Computed values

When the reaction InMe3 → InMe2* + Me* (dissociative adsorption) on clean m-ZrO2(-111) (simulation cell of area 1.33 nm²) is calculated with HSE06-D3(BJ)//r²SCAN+rVV10, the computed pre-reaction bandgap of the thin slab with surface states included is 5.25 eV, the position of the slab's highest filled level on the vacuum scale prior to the reaction step is -7.57 eV, the pre-reaction slab LUMO (vs. vacuum) is -2.32 eV and the computed band gap Eg of the thin slab with its surface states in the product-adsorbed configuration is 3.77 eV.
When NF3 on hydroxylated wurtzite-phase ZnO(0001) carrying 5.6 μ-OH groups per nm² (undissociated, 0.92 molecules/nm²) is calculated with r²SCAN+rVV10 (remark: the slab has an unscreened polarization field; at best metastable, as a reacted form is lower in r2SCAN+rVV10), the total Bader charge summed over the adsorbate atoms, net of nuclear charge is -0.04 e and the vacuum energy level shift on adsorption is 0.07 eV.
We ran HSE06 on r²SCAN geometries on an O atom (bonded to 2 In and 2 Zn; 3.00 Å from the defect) at interstitial H (charge -1; as a hydroxyl; nearest metals Zn at 2.2 Å, In at 2.4 Å, Zn at 2.4 Å, Zn at 2.7 Å and Zn at 3.0 Å) in a-In–Ga–Zn–O with cation ratio In:Ga:Zn = 1:1:2 (remark: such values missed their lab check; a learned potential made the glass; it may ionize in a larger cell; metals trap two of the electrons, and in HSE06 such forms are almost never as stable as charge +1) and found that its NQCC C_Q for ¹⁷O is 2.91 MHz.
We ran r²SCAN molecular dynamics on one impact of a neutral 25 eV H atom on initially bare Si(100), with buckled dimers (p(2×2)), after adding 13.5 F per nm² (incident along the normal, on a line that passes 0.72 Å from F 1.0 Å above the top and 1.81 Å from Si 0.2 Å below the top, slab at 0 K) (remark: not checked against measurements; the slab is thin for this impact; one trajectory, not a mean) and found that its kinetic energy of the transmitted H is 20.88 eV, its share of its energy that the transmitted H keeps is 83.5 %, its exit angle of the transmitted H (from the normal) is 49 degrees and its scattering angle of the transmitted H (from its incident direction) is 49 degrees.